Crystal	Case	Theory	Result
reactant complex of the gas-phase protolysis Ta(N(CH3)2)5 + CH3CH(CH3)OH → Ta(CH3CH(CH3)O)(N(CH3)2)4 + HN(CH3)2	singlet state	ωB97X-D3(BJ)	d(Ta–N) for the bond broken by the reaction 2.08 Å; Mayer bond order of the reaction's scissile Ta–N bond 0.95; d(H–O) for the bond broken by the reaction 0.97 Å; Mayer bond order of the reaction's scissile H–O bond 0.90; Ta-O bond distance (bond that forms during the reaction) 2.44 Å; Ta-O Mayer bond order (bond formed by the reaction) 0.32
the product complex of the gas-phase protolysis Ta(N(CH3)2)5 + N2H4 → Ta(N(CH3)2)4(NH2NH) + HN(CH3)2	singlet	ωB97X-D3(BJ)	d(Ta–N) for the bond broken by the reaction 2.42 Å; Mayer bond order of the reaction's scissile Ta–N bond 0.37; d(H–N) for the bond broken by the reaction 2.26 Å; Mayer bond order of the reaction's scissile H–N bond 0.00; Ta-N bond distance (bond that forms during the reaction) 2.08 Å; Ta-N Mayer bond order (bond formed by the reaction) 1.01
the reactant complex of the gas-phase protolysis Ta(N(CH3)2)5 + HCOOH → Ta(N(CH3)2)4(HCOO) + HN(CH3)2	singlet	ωB97X-D3(BJ)	d(Ta–N) for the bond broken by the reaction 2.16 Å; Mayer bond order of the reaction's scissile Ta–N bond 0.69; d(H–O) for the bond broken by the reaction 1.04 Å; Mayer bond order of the reaction's scissile H–O bond 0.77; Ta-O bond distance (bond that forms during the reaction) 3.56 Å; Ta-O Mayer bond order (bond formed by the reaction) 0.09